According to r2SCAN+rVV10, the yttrium zinc nickel selenide Y$_2$ZnNiSe$_5$ [Cmc2$_1$] has a volume of 22 Å³ per atom.
According to r²SCAN, V3Rh5 [Pbam] (remark: the magnetic order is undecided) has a largest atomic moment of 0.90 μB, a magnetisation of 0.21 T, a size of the spin polarisation at Fermi level of 16 % and a lead of parallel spins over the best other order of 0.8 meV per magnetic atom.
At the r²SCAN level, the strontium titanium iridium oxide SrTiIrO$_6$ [P312] (remark: the magnetic order is undecided) shows a net moment of 0.0 μB per atom.
According to BEEF-vdW, the titanium copper silicide TiCu$_3$Si$_3$ [Amm2] (compare: mixture) has a formation energy in BEEF-vdW of -0.216 eV per atom, a spread of the formation energy over BEEF-vdW's ensemble of 0.158 eV per atom, a spread of the energy above the mixture of its competing phases of 22 meV per atom and a share of the ensemble in which it lies below the mixture of its competing phases of 4 %.